{"formula": "Si2CN4 (silicon carbodiimide nitride)", "sg": "No. 41", "case": "carbon-site lead (Pb_C)", "xc": "r²SCAN", "distance from the Pb atom to its nearest neighbour, N (charge +1) [Å]": 2.14, "displacement of the Pb atom from the lattice site (charge +1) [Å]": 1.87, "distance from the Pb atom to its nearest neighbour, N (charge 0) [Å]": 1.94, "displacement of the Pb atom from the lattice site (charge 0) [Å]": 0.54, "distance from the Pb atom to its nearest neighbour, N (charge -1) [Å]": 2.05, "displacement of the Pb atom from the lattice site (charge -1) [Å]": 0.86}